Calculated properties

compound; space group; system; functional; remark; electron band mass [m0]
triclinic silver dimolybdate; -; biaxially strained by -2% in the (100) plane; hybrid DFT (HSE06); -; 3.17
Cs2LiIrO6; Fm-3m; -; DFT (r2SCAN); -; 0.99
Cs2GeCl5Br; I4mm; uniaxial [001] strain of +3%; DFT (r2SCAN); -; 0.64
W3Se2Te4; P3m1; +1.6% uniaxial deformation along [1-100], cell otherwise fixed; DFT (LDA); doubtful: the gap is so narrow that the bands may be inverted; 0.45
GeH3Cl; Cmc21; at 1 GPa; HLE17; -; 0.69
C4H6N4O3S2; P-1; pressurized to 1 GPa; N12; -; 3.00
Al3In3As4P2; Cm; -; DFT (r2SCAN); -; 0.13
HgPb2Te2Cl2; C2/m; -; DFT (r2SCAN); doubtful; 0.36
Pb6STe5; C2/m; +2% biaxial (010) strain at constant perpendicular cell length; GLLB-SC; -; 0.17
SrTa2O6 (strontium metatantalate); P-31m; biaxially strained by +2.4% in the (10-10) plane; DFT (PBEsol); doubtful; 1.42
monoclinic zirconia; P21/c; under +4.5% shear between [100] and [010]; vdW-DF2; -; 2.30
ordered Ba0.5Sr0.5TlI3; R3; +4.5% uniaxial deformation along [0001], cell otherwise fixed; DFT (r2SCAN); -; 1.10